DFT results

Calculations on the reaction N-H* + CoCp(CO)2 → N-Co(CO)2* + CpH (CoCp(CO)2 = dicarbonyl(cyclopentadienyl)cobalt) on a-Si3N4 with 4.3 NH2/nm² and 4.3 NH/nm² (1.16 nm² surface unit cell) with r2SCAN+rVV10 (remark: not checked against measurements; its edge-sharing tetrahedra may be unusually reactive; one patch of a glass that a learned potential made; the slab has a lower form) yield a reaction energy to the adsorbed products, relative to the separated reactants of 0.51 eV, a reaction energy including product desorption, relative to the separated reactants of 0.98 eV and a desorption energy E_des of the gas-phase product of 0.47 eV.